Simulation summary

## theta-aluminum(III) oxide, complex of Al-site Si and an O vacancy, charge 0, spin 1/2, on the Al site with 4 O at a mean 1.77 Å and the O site with 3 Al at a mean 1.79 Å, about C1 symmetry, nucleus: O with 1 Si at 1.75 Å and 3 Al at 1.94 to 2.10 Å, 4.46 Å from the atom with the most spin
r²SCAN on HSE06 geometries results
e²qQ/h for ¹⁷O: -2.73 MHz
net unpaired spin inside the atomic Voronoi polyhedron: 0.036 electrons

## monoclinic hafnium(IV) oxide (P2₁/c), complex of O-site F and Hf-site Ti, charge -1, spin 1, on the O site with 3 Hf at a mean 2.08 Å, about C1 symmetry, nucleus: O with 3 Hf at 2.10 to 2.19 Å and 1 Ti at 2.23 Å, 2.23 Å from the atom with the most spin
DD-PBE0 on HSE06 geometries results
remark: the sign means little, as η is near 1
e²qQ/h for ¹⁷O: 0.62 MHz

## m-zirconium(IV) oxide, complex of Zr-site Si and a native O interstitial, charge -1, spin 1/2, about C1 symmetry, nucleus: O with 4 Zr at 2.15 to 2.26 Å and 1 O at 2.37 Å, 3.95 Å from the atom with the most spin
r²SCAN on HSE06 geometries results
remark: this charge is never the stable one
e²qQ/h for ¹⁷O: 1.25 MHz
net unpaired spin inside the atomic Voronoi polyhedron: 0.017 electrons